P212121 BaSiO3(001) on I-42d AgAlSe2(101) by r2SCAN+rVV10 -> interface separation energy 0.674 J m⁻², minimum atom–atom distance between film and substrate 1.76 angstrom, potential step due to the interface dipole -1.86 eV
P-421m BaSe3(100) on P63/mmc WSe2(0001) by r2SCAN+rVV10 with HSE06 band edges -> valence band discontinuity ΔE$_v$ (positive if higher in BaSe$_3$) -0.688 eV, conduction band discontinuity ΔE$_c$ (positive if higher in BaSe$_3$) -0.246 eV
trigonal Ge$_2$As$_2$Te$_5$ (0001)/rhombohedral Al$_2$O$_3$ (01-12) heterostructure, coincidence cell 2 by r2SCAN+rVV10 with HSE06 band edges -> valence band discontinuity ΔE$_v$ (positive if higher in Ge$_2$As$_2$Te$_5$) 3.16 eV, conduction band discontinuity ΔE$_c$ (positive if higher in Ge$_2$As$_2$Te$_5$) -4.58 eV
monolayer Bi2Te3 on Ti(10-10) by r2SCAN+rVV10 (remark: the sheet didn't stay whole) -> unrelaxed interfacial cleavage energy 4.45 J m⁻², interfacial separation d$_{int}$ 1.56 angstrom, WF of the contact 3.96 eV, vacuum level (VL) shift due to the added sheet 0.641 eV
body-centered cubic Na (110)/cubic LaMg$_2$ (110) by r2SCAN+rVV10 -> interface separation energy 0.927 J m⁻², minimum atom–atom distance between film and substrate 3.15 angstrom, ΔΦ (Na relative to LaMg$_2$) -0.743 eV
orthorhombic VB (010)/cuprite Cu$_2$O (110) by r2SCAN+rVV10 -> minimum atom–atom distance between film and substrate 1.78 angstrom, potential step due to the interface dipole -0.171 eV
cubic GaAs (100)/hexagonal MoSe$_2$ (0001), coincidence cell 2 by r2SCAN+rVV10 -> interface separation energy 0.325 J m⁻², minimum atom–atom distance between film and substrate 2.95 angstrom, potential step due to the interface dipole 0.270 eV
cubic ZrN (100)/high-temperature BaSiO$_3$ (001) by r2SCAN+rVV10 -> minimum atom–atom distance between film and substrate 2.31 angstrom, potential step due to the interface dipole 2.16 eV
Pnma CaSnO3(001) on P42/mnm SnO2(100) by r2SCAN+rVV10 -> interface separation energy 2.22 J m⁻², minimum atom–atom distance between film and substrate 2.03 angstrom, potential step due to the interface dipole -2.11 eV
cubic ThN (100)/NaCl-type InTe (111) by r2SCAN+rVV10 -> interface separation energy 1.71 J m⁻², minimum atom–atom distance between film and substrate 3.07 angstrom, ΔΦ (ThN relative to InTe) -2.61 eV
Sb (0001) in contact with SnO$_2$ (101) (rutile type) by r2SCAN+rVV10 (remark: this method failed a lab check: a work of adhesion's change between two substrates) -> work of interfacial separation per unit area 0.640 J m⁻², effective work of adhesion min(W$_{sep}$, 2γ_metal) 0.601 J m⁻², wetting angle 0 degrees
P63/mmc Mo2GaC(10-12) on P42/ncm AuBr(001) by r2SCAN+rVV10 with HSE06 band edges (remark: this method failed a lab check: a barrier's change between two metals on one substrate) -> Schottky barrier to the conduction band 1.72 eV, Schottky barrier to the valence band 0.780 eV